reaction Ni(iPr-dad)2(g) + 24 H2O(g) → Ni(s) + 12 CO2(g) + 4 HCN(g) + 38 H2(g), iPr-dad: 1,4-diisopropyl-1,4-diazabutadiene by optB88-vdW//rev-vdW-DF2 (remark: this method missed its lab check, putting depositions too far uphill) → reaction energy (electronic) 19.44 eV, Gibbs free energy change at 200 °C for gaseous reactants and products each at 1 bar -4.40 eV, Gibbs free energy change at 300 °C for gaseous reactants and products each at 1 bar -7.84 eV, Gibbs free energy change at 400 °C for gaseous reactants and products each at 1 bar -11.39 eV
balanced reaction W(CO)6(g) + 6 O3(g) ⟶ W(s) + 6 O2(g) + 6 CO2(g) by r2SCAN+rVV10//rev-vdW-DF2 (remark: this method missed its lab check, putting depositions too far uphill) → reaction energy (electronic) -25.12 eV, Gibbs free energy change at 200 °C for gaseous reactants and products each at 1 bar -27.92 eV, Gibbs free energy change at 300 °C for gaseous reactants and products each at 1 bar -28.53 eV, Gibbs free energy change at 400 °C for gaseous reactants and products each at 1 bar -29.13 eV